Simulation summary

Mo3O3N [P63/m]
functional: r2SCAN
rigidity modulus: 97 GPa
Young's modulus (Y): 247 GPa

Bi3InS6 [R3m]
functional: a photodiode's simulation (drift-diffusion, with HSE06's gap and carriers and r2SCAN's spectrum)
photodiode cut-off frequency: 4.72 GHz
bandwidth-efficiency product (BEP): 2.45 GHz
saturation photocurrent density: 1411.6 A/cm²
quantum efficiency under 980 nm illumination: 52 %